Computed values

- gaseous C2F3, name: trifluorovinyl radical: B2GP-PLYP-D3(BJ)//ωB97X-D3(BJ) adiabatic electron affinity (AEA) 2.32 eV
- gaseous SiH(NMe2), name: (dimethylamido)hydridosilicon: PBE0-D3(BJ)//ωB97X-D3(BJ) (remark: not checked against measurements; more diffuse functions might bind the anion more; the ion is at best metastable) adiabatic electron affinity (AEA) 0.19 eV, vertical photodetachment energy of the anion 0.34 eV
- gaseous Al(NEt2)3, name: tris(diethylamido)aluminium: B2GP-PLYP-D3(BJ)//ωB97X-D3(BJ) (remark: not checked against measurements; the ion is at best metastable) adiabatic electron affinity (AEA) -0.24 eV, vertical photodetachment energy of the anion 0.72 eV
- gaseous ZnH(SiMe3), name: hydrido(trimethylsilyl)zinc: PBE0-D3(BJ)//ωB97X-D3(BJ) (remark: not checked against measurements; the ion is at best metastable) adiabatic electron affinity (AEA) -0.09 eV, vertical photodetachment energy of the anion 0.40 eV
- gaseous CrO3, name: chromium trioxide: CCSD(T)//ωB97X-D3(BJ) (remark: not checked against measurements; a large triples correction; spin-contaminated) adiabatic electron affinity (AEA) 3.56 eV, vertical photodetachment energy of the anion 3.54 eV
- gaseous Zr(NEtMe)4, name: tetrakis(ethylmethylamido)zirconium (TEMAZ): r2SCAN-D4//ωB97X-D3(BJ) (remark: not checked against measurements; more diffuse functions might bind the anion more; the ion is at best metastable) adiabatic electron affinity (AEA) -0.23 eV, vertical photodetachment energy of the anion 0.23 eV
- gaseous AuMe3(PMe3), name: trimethyl(trimethylphosphine)gold: r2SCAN-D4//ωB97X-D3(BJ) (remark: not checked against measurements; the ion is at best metastable; a dipole-bound anion wouldn't show in this basis) adiabatic electron affinity (optimised anion fragmented but still loosely held together) -0.17 eV
- gaseous C2F3Br, name: bromotrifluoroethylene: CCSD(T)//ωB97X-D3(BJ) (remark: not checked against measurements) adiabatic electron affinity (AEA) 0.61 eV, vertical photodetachment energy of the anion 2.73 eV
- gaseous TeCl, name: tellurium monochloride: CCSD(T)//ωB97X-D3(BJ) adiabatic electron affinity (AEA) 2.33 eV
- gaseous Ti(SMe)3, name: tris(methanethiolato)titanium: ωB97M-V//ωB97X-D3(BJ) (remark: not checked against measurements) adiabatic EA with rearrangement of the anion 1.54 eV
- gaseous LaH(OMe), name: hydrido(methoxo)lanthanum: ωB97M-V//ωB97X-D3(BJ) (remark: not checked against measurements) adiabatic electron affinity (AEA) 0.66 eV
- gaseous WBr2, name: tungsten dibromide: ωB97M-V//ωB97X-D3(BJ) (remark: not checked against measurements; a ground state's spin is unsure) adiabatic electron affinity (AEA) 2.00 eV, vertical photodetachment energy of the anion 2.22 eV